Computed values

Crystal, Symmetry, System, Theory, Remark, Result
Ni₅Co₃, P4/mmm, -, GGA-PBEsol, doubtful, magnetocrystalline anisotropy energy E_MCA (positive favors an easy axis) 0.040 meV per atom; magnetocrystalline anisotropy energy density (positive for an easy axis) 0.616 MJ/m³
copper indium selenide, C2/m, P2/m order with 50% unlike pairs, HSE, -, D(E) averaged from about 0.4 eV below to about 0.4 eV above EF 0.309 states/eV per atom
tetragonal germanium(IV) sulfide, I4̄2d, -, GGA-PBEsol, -, static k value 9
VHfF₆, I4/mmm, -, rSCAN, doubtful: it includes the strain energy of another functional's geometry, ΔEf -3.8 eV/atom